Sc2PdPt3Al2 (Pn-3m) by DFT-PBE → V/N 16.3 A^3/atom
K3AsO3S (R3c) by DFT-r2SCAN → V/N 21.5 A^3/atom
LiMgSn (F-43m) by DFT-PBE → V/N 25.3 A^3/atom
Li2Ag3Ni2F10 (I4/mmm) by r2SCAN+U → V/N 12.4 A^3/atom
Sc4Rh7P6 (Im-3m) by DFT-PBE → V/N 14.9 A^3/atom
CeIr4B4 (P4_2/n) by DFT-PBE → V/N 13.1 A^3/atom
CaRh4Be2Ge2 (I4/mmm) by DFT-r2SCAN → V/N 14.5 A^3/atom
Li5Fe3O8 (P2/m) by DFT-r2SCAN → V/N 8.6 A^3/atom